With optPBE-vdW, we obtain for the nickel lead germanide Ni9PbGe2 (#164) (remark: doubtful: it includes the strain energy of another functional's geometry) a mixing enthalpy with respect to Pm-3m Ni3Ge and Pm-3m Ni3Pb of 32.10 meV atom⁻¹.